Q: What does PET-OMat-S (machine-learned potential) give for BaPdLiGa (R3m)?
A: The volume is 25.4 Å³/atom.

Q: What does MACE-MPA-0 (machine-learned potential) give for Pd<sub>5</sub>In (P-62m)?
A: The lowest optical phonon at the zone centre (negative if imaginary) is 74.94 cm⁻¹.